Simulation summary

1. RbAuCl4 in C2/c, (11-3) surface: r²SCAN+rVV10 E$_{surf}$ 0.22 J/m2
2. VFePt$_2$ in P4/mmm: r2SCAN meta-GGA mean atomic volume 14.1 A^3/atom
3. Cd$_3$TeS$_2$ in Fdd2: G₀W₀@r²SCAN (with r²SCAN's spin-orbit coupling added) computed direct QP gap (G₀W₀+SOC) 1.82 eV, computed minimum direct gap minus fundamental gap from G0W0 with spin-orbit coupling 0.00 eV
4. LiSr$_{23}$Zr$_4$O$_{32}$ in Cm: PBE0 E$_{form}$ -2.92 eV atom⁻¹